β-Si3N4 in P63/m, vacancy of Si next to interstitial O, charge +3, spin 1/2, about C1 symmetry by r2SCAN on HSE06 geometries => total spin population on the N atoms 0.89 electrons, total spin population on the O atoms 0.06 electrons, total spin population on the Si atoms 0.05 electrons
SnCl4 on amorphous SiO2 with 4.1 OH/nm², undissociated, 0.69 molecules/nm² by r2SCAN+rVV10 (remark: one small patch, and a learned potential made the glass; the surface is metastable, as it has a lower form) => closest H···Cl hydrogen-bonding contact, surface O-H as donor 2.41 angstrom, largest-magnitude change in Sn-Cl bond length on adsorption (signed) 0.059 angstrom
gaseous Hf(NMe2)2(OH)2, name: bis(dimethylamido)dihydroxohafnium by B2GP-PLYP-D3(BJ)//ωB97X-D3(BJ) (remark: not checked against measurements) => vertical ionisation energy (VIE) 7.56 eV, adiabatic ionization energy (AIE) 7.08 eV
an isolated pair of neutral Mn and Br atoms, lowest electronic state found, the interaction energy over the bare nuclei's repulsion by scalar-relativistic r2SCAN (remark: not checked against measurements) => screening function χ at an internuclear separation of 2 Å -0.000400
wurtzite-type GaN with boron substituted on 4.17% of the cation sites, uniform switching path through layered-hexagonal, (0001) film, ε_biax = +3%, one quasirandom Ga46B2N48 cell by r2SCAN+rVV10 => spontaneous polarization P_s (half the switched charge along c) 125.8 μC cm⁻², average anion displacement relative to the cations 1.182 angstrom, effective charge per anion over the polarization reversal path -3.07 e
monoclinic (P21/c) Hf0.5Zr0.5O2 with Co on 3.12% of the cation sites and compensating vacancies on 1.56% of the O sites, stress-free, one quasi-random Zr16Hf15CoO63 cell by HSE06 hybrid DFT (remark: not checked against measurements) => theoretical VBM–CBM gap (counting any defect levels) 4.62 eV
2H-MoSe2 (monolayer, free-standing), defect: adjacent V_Mo + V_Se by HSE06 hybrid DFT (remark: a charge is only barely stable; such values missed their lab check) => E(-/2-) - E_VBM 1.95 eV, E_CBM - E(-/2-) 0.03 eV, position of the -1/-2 defect transition level relative to E_vac -3.78 eV
clean (110) facet of W, reaction MoOCl4 → MoOCl3* + Cl* at a full inhibitor layer of trimethoxy(propyl)silane (bound by Si(nPr)(OMe)3 → SiC5H13O2* + CH2O* + ½ H2; 2.0 per nm²), cell footprint 1.48 nm², gas pressure set to 10 Pa by transition-state theory on optB88-vdW//r2SCAN+rVV10 (remark: not checked against measurements; a product has no bond to the surface, and might desorb; each molecule is taken to wait as the bound ion; the adsorbed precursor is ionized, so this holds only at about one per cell; the inhibitors move aside, over an unknown barrier; the product can fall back, so it assumes a further step that takes 1 s; with estimated vibrations) => log10(net TOF / s⁻¹) at 250 °C, without competing reactions -2.3, log10(net TOF / s⁻¹) at 400 °C, without competing reactions -2.1, log10(net TOF / s⁻¹) at 550 °C, without competing reactions -1.9
gas-phase ion-pair formation e⁻ + FeCpH → FeCp⁺ + H⁻ + e⁻ by ωB97M-V//ωB97X-D3(BJ) (remark: not checked against measurements) => 0 K thermochemical limit for the reaction 9.01 eV
aqueous cleavage of the Si-O bond of Si(OH)-O at a corner of the prism Si6O9, on the edge between its two triangles, whose other corners bear H (a cluster model of SiO2) by HF2⁻, 1 M etchant, 3 more waters treated explicitly, associative channel, distinct from the lowest-lying path found by ωB97M-V/C-PCM//B3LYP-D4 (remark: this method missed its lab check) => Gibbs free energy barrier at 25 °C (largest rise from the reactants or any preceding minimum) 63.5 kJ/mol
gas-phase oxidative addition of HI to PtCl2(CO) to form PtHCl2I(CO) by CCSD(T)//ωB97X-D3(BJ) (remark: the same calculation in ωB97M-V missed its lab check on activation energies; the saddle lies below the product; its basis overbinds saddles with such heavy atoms, so the barrier is probably too low) => enthalpy of activation at 298 K (singlet pathway, from separated reactants) -48.2 kJ/mol
aqueous cleavage of the B-N bond of B(OH)2-NHBH2 (a cluster model of boron nitride) by HF2⁻, 3 added explicit waters, c(etchant) = 1 mol/L, along the associative path by DLPNO-CCSD(T)/CBS//B3LYP-D4 plus ωB97M-V/SMD solvation (remark: this method missed its lab check; in ωB97M-V/SMD it lies below a neighboring minimum, so is no barrier from that side) => Gibbs energy ΔG of the B–N bond-breaking transition state TS3 at 25 °C referenced to infinitely separated reactants 61.6 kJ/mol
gas-phase reaction Ir(EtCp)(chd) → Ir(chd) + EtCp, chd: 1,3-cyclohexadiene by ωB97M-V//PBE0-D3(BJ) (remark: not checked against measurements) => bond dissociation enthalpy at 298 K 532.2 kJ/mol, Gibbs free energy of reaction at 298 K and 1 bar 466 kJ/mol, Gibbs free energy of reaction at 500 K and 1 bar 420 kJ/mol, Gibbs free energy of reaction at 700 K and 1 bar 374 kJ/mol
NH2 adsorption on Ru/Si-terminated CsCl-type RuSi(110) by rev-vdW-DF2 => shortest N-Si distance (adsorbate N, surface Si) 1.84 angstrom, shortest N-Ru distance (adsorbate N, surface Ru) 2.27 angstrom, r(N–H) within the adsorbate 1.02 angstrom
[La(OH)4(H2O)2]⁻(aq), oct., spin mult. 1 by B3LYP-D4/C-PCM with 12 explicit outer waters => mean bond length ⟨La–OH⟩ 2.468 angstrom, mean La–O(water) bond distance 2.700 angstrom, number of hydrogen bonds accepted from the solute by outer-shell water molecules 8, number of hydrogen bonds donated to the solute by outer-shell water molecules 8
reaction Ni(CH3N(CH3)CH2CHN(CH3)CH3)Cl2* → NiCl2* + CH3N(CH3)CH2CHN(CH3)CH3* on Ni-terminated δ-Ni2Si(100) (axes b < a < c) by harmonic transition-state theory on rev-vdW-DF2 (remark: this method missed its lab check on barriers; the barrier may be far too high, as the path may not begin at the reactant's lowest pose) => 200 °C forward rate constant, log10(k/s⁻¹) 6.8, 300 °C forward rate constant, log10(k/s⁻¹) 7.8, 400 °C forward rate constant, log10(k/s⁻¹) 8.5, log10 of the site-normalized backward rate constant in s⁻¹ at unit coverages, 300 °C 4.1